Simulation summary

[r2SCAN+rVV10] MgAl₂O₄ (amorphous), one N2 molecule (remark: not checked against measurements; a learned potential made the glass; in some cells a lower path may be missing, or what the saddle joins is unconfirmed, or the top is approximate, as no saddle converged, or the gas is partly an ion, which semilocal DFT favours): overall permeation barrier along the optimal minimum-energy path (MEP) through the glass, referenced to the isolated gas species (5-cell median) = 3.79 eV, activation energy for permeation with ZPE correction (peak of the most favourable route through the glass, measured from the free gas, median across 5 cells) = 3.86 eV
[r2SCAN on r2SCAN+rVV10 geometries] HfAl₂O₅ (amorphous), one N2 molecule, at one cell's bottleneck, in a ring of 3 Al, 2 Hf and 5 O atoms, centred 1.62 Å from the nearest atom of the undisturbed glass, closest contact N to O 2.20 Å (remark: not checked against measurements; a learned potential made the glass; bonds of the glass change; for the intact gas, which may also react with the glass): Ea for permeation (highest transition state on the easiest route through the glass vs. the free gas) = 4.80 eV, diffusion activation energy ED (maximum along the most favourable pathway through the glass, measured from the most stable site) = 3.60 eV
[PBE0-D3(BJ) on r2SCAN+rVV10 geometries] TiSi₂O₆ (amorphous), one Ne atom, at one cell's bottleneck, in a ring of 1 Ti, 7 Si and 8 O atoms, centred 1.75 Å from the nearest atom of the undisturbed glass, closest contact Ne to O 2.46 Å (remark: not checked against measurements; a learned potential made the glass): Ea for permeation (highest transition state on the easiest route through the glass vs. the free gas) = 0.46 eV, diffusion activation energy ED (maximum along the most favourable pathway through the glass, measured from the most stable site) = 0.54 eV
[PBE0-D3(BJ) on r2SCAN+rVV10 geometries] Ta₃N₅ (amorphous), one Ar atom, at one cell's bottleneck, in a ring of 5 Ta and 5 N atoms, centred 1.78 Å from the nearest atom of the undisturbed glass, closest contact Ar to N 2.44 Å (remark: not checked against measurements; a learned potential made the glass; bonds of the glass change; a lower path may be missing): Ea for permeation (highest transition state on the easiest route through the glass vs. the free gas) = 5.51 eV
[rev-vdW-DF2 on r2SCAN+rVV10 geometries] SnO₂ (amorphous), one H2 molecule, at one cell's bottleneck, in a ring of 5 Sn and 5 O atoms, centred 1.66 Å from the nearest atom of the undisturbed glass, closest contact H to O 1.70 Å (remark: not checked against measurements; a learned potential made the glass; for the intact gas, which may also react with the glass): Ea for permeation (highest transition state on the easiest route through the glass vs. the free gas) = 1.43 eV, diffusion activation energy ED (maximum along the most favourable pathway through the glass, measured from the most stable site) = 1.31 eV
[r2SCAN+rVV10] amorphous SiO2 of ordinary density, built by bond switching, one NO molecule (remark: not checked against measurements; the glass is a bond-switching model; the search can miss sites where the gas takes an electron or reacts; in some cells one of the path's saddles is unconfirmed, so the barrier may be too low): overall permeation barrier along the optimal minimum-energy path (MEP) through the glass, referenced to the isolated gas species (5-cell median) = 0.37 eV, activation energy for permeation with ZPE correction (peak of the most favourable route through the glass, measured from the free gas, median across 5 cells) = 0.42 eV, 5-cell median of the bottleneck energy on the easiest diffusion path through the glass, relative to the most stable site = 0.73 eV, diffusion barrier including zero-point energy, from the lowest-energy site to the top of the easiest path through the glass (median over 5 cells) = 0.75 eV
[r2SCAN+rVV10] amorphous silicon nitride with excess silicon and 13 at.% incorporated H (SiN:H, simulated as Si₅₂N₅₆H₁₆), one Ar atom (remark: not checked against measurements; the glass is a bond-switching model): overall permeation barrier along the optimal minimum-energy path (MEP) through the glass, referenced to the isolated gas species (5-cell median) = 5.41 eV, activation energy for permeation with ZPE correction (peak of the most favourable route through the glass, measured from the free gas, median across 5 cells) = 5.45 eV, 5-cell median of the bottleneck energy on the easiest diffusion path through the glass, relative to the most stable site = 5.09 eV, diffusion barrier including zero-point energy, from the lowest-energy site to the top of the easiest path through the glass (median over 5 cells) = 5.11 eV
[PBE0-D3(BJ) on r2SCAN+rVV10 geometries] Zr₂Al₂O₇ (amorphous), one H2 molecule (remark: not checked against measurements; a learned potential made the glass; for the intact gas, which may also react with the glass; in some cells one of the path's saddles is unconfirmed, so the barrier may be too low, or a lower path may be missing, or the gas reacts beyond the saddle, or the gas only turns or shifts at the saddle): overall permeation barrier along the optimal minimum-energy path (MEP) through the glass, referenced to the isolated gas species (5-cell median) = 2.03 eV, 5-cell median of the bottleneck energy on the easiest diffusion path through the glass, relative to the most stable site = 1.90 eV